First-principles data

r²SCAN predicts that MgVB3 in Cmcm has an unscreened Drude ħω_p of 3.04 eV, a minimum principal-axis bare plasma energy ħω_p,min of 1.76 eV, a lowest plasmon frequency of 21.64 eV, a solar absorptance of an opaque sample of 48 %, a visible light transmittance of a 10 nm film of 24 % and a width of the hyperbolic frequency range of 0.00 eV.
r²SCAN predicts that La2WC2 in P42/mnm has an unscreened Drude ħω_p of 2.59 eV, a minimum principal-axis bare plasma energy ħω_p,min of 1.18 eV, a lowest plasmon frequency of 14.29 eV, a solar absorptance of an opaque sample of 47 %, a visible light transmittance of a 10 nm film of 26 % and a width of the hyperbolic frequency range of 0.00 eV.